Computed values

Sm2Si2O7 [P-1] was studied in r2SCAN, where its Pugh ratio (K/G) equals 2.17, its longitudinal sound velocity equals 5.32 km s⁻¹, its transverse sound velocity equals 2.84 km s⁻¹, its average sound speed v_avg equals 3.17 km s⁻¹, its Debye characteristic temperature equals 397 K and its κ_ph,min equals 1.1 W m-1 K-1.